Simulation summary

1. P-3m1 SiTe2(0001) on P63/mmc Ta4AlC3(0001): r2SCAN+rVV10 work of separation 2.65 J/m², shortest distance across 2.68 Å, contact potential 0.00 eV
2. Li(110) deposited on rhombohedral trifluoride-structured AlF$_{3}$(11$\bar{2}$0): r2SCAN+rVV10 (remark: this method failed its lab check) work of separation 0.90 J/m², work of adhesion (at most twice the metal's surface energy) 0.90 J/m², contact angle 50 degrees
3. Fm-3m Ca(111) on P-62m CaAgP(0001): r2SCAN+rVV10 (remark: this method failed a lab check: work of separation) work of separation 1.13 J/m²
4. AgCuS(001)/RbNdSe$_{2}$(0001): r2SCAN+rVV10 work of separation 0.39 J/m², shortest distance across 3.26 Å, interface dipole 2.84 eV
5. Pm-3m ErMg(100) on P-4m2 Ga2AsP(100) [zincblende (110)]: r2SCAN+rVV10 (remark: this method failed a lab check: work of separation) work of separation 2.65 J/m²
6. YAlO$_{3}$(100)/Li$_{2}$Se(110): r2SCAN+rVV10 work of separation 0.88 J/m², shortest distance across 1.89 Å, interface dipole -0.81 eV
7. 2L-CoTe: r2SCAN+rVV10 (remark: this method failed a lab check: work of separation) work of separation 0.346 J/m²
8. Y$_{2}$Ge$_{2}$O$_{7}$(100)/SrY$_{2}$O$_{4}$(100): r2SCAN+rVV10 work of separation 1.20 J/m², shortest distance across 2.17 Å, interface dipole 1.59 eV
9. V$_{2}$C(110)/Te(10$\bar{1}$0): r2SCAN+rVV10 (remark: this method failed a lab check: work of separation) work of separation 3.78 J/m²
10. I41/amd Mo2N(101) on I-42d CuInTe2(110): r2SCAN+rVV10 (remark: this method failed a lab check: work of separation) work of separation 2.80 J/m²
11. Pm-3m ThRh3(110) on R-3 Ba2BiSbO6(11-20): r2SCAN+rVV10 (remark: this method failed a lab check: work of separation) work of separation 2.06 J/m²
12. KZnF$_{3}$(100)/Rb$_{2}$Se$_{3}$(010): r2SCAN+rVV10 work of separation 0.73 J/m², shortest distance across 2.56 Å, interface dipole 1.88 eV
13. CaAg(111)/cubic CdSe(110): r2SCAN+rVV10 (remark: this method failed a lab check: work of separation) work of separation 1.58 J/m²
14. BaNb$_{4}$O$_{6}$(001)/LaGa$_{2}$(10$\bar{1}$2): r2SCAN+rVV10 work of separation 2.20 J/m², shortest distance across 2.42 Å, contact potential 0.85 eV
15. Ir(111) on NbO(110) (niobium monoxide structure): r2SCAN+rVV10 (remark: this method failed its lab check) work of separation 3.73 J/m², work of adhesion (at most twice the metal's surface energy) 3.73 J/m², contact angle 74 degrees
16. P21/c La2Si2O7(011) on I41/a CaZnF4(001): r2SCAN+rVV10 work of separation 1.28 J/m², shortest distance across 2.26 Å, interface dipole -3.02 eV
17. P63/mmc NiSb(0001) on I4/mcm TlInTe2(211): r2SCAN+rVV10 (remark: this method failed a lab check: work of separation) work of separation 1.49 J/m²
18. Fm-3m CaF2(111) on Cmcm BaPdS2(010): r2SCAN+rVV10 work of separation 0.41 J/m², shortest distance across 2.54 Å, interface dipole 0.31 eV
19. MnPt(001)/cubic CdS(110): r2SCAN+rVV10 (remark: this method failed a lab check: work of separation) work of separation 1.43 J/m²
20. Mg(0001) deposited on Ti-terminated 211 MAX-structured Ti$_{2}$GaC(0001): r2SCAN+rVV10 work of separation 2.66 J/m², work of adhesion (at most twice the metal's surface energy) 1.33 J/m², contact angle 0 degrees, spacing 2.63 Å
21. SrZn$_{2}$As$_{2}$(10$\bar{1}$1)/MgO(100): r2SCAN+rVV10 work of separation 0.49 J/m², shortest distance across 2.24 Å, interface dipole 0.78 eV
22. P4/nmm HfSiS(001) on P4/mmm NbRu(101): r2SCAN+rVV10 work of separation 1.98 J/m², shortest distance across 2.40 Å, contact potential 0.21 eV
23. Sb(0001) deposited on wurtzite-structured ZnO(11$\bar{2}$0): r2SCAN+rVV10 (remark: this method failed a lab check: a work of adhesion's change between two substrates) work of separation 0.58 J/m², work of adhesion (at most twice the metal's surface energy) 0.58 J/m², contact angle 22 degrees
24. cubic La(111)/IrSi(010): r2SCAN+rVV10 work of separation 3.84 J/m², shortest distance across 2.71 Å, contact potential -1.65 eV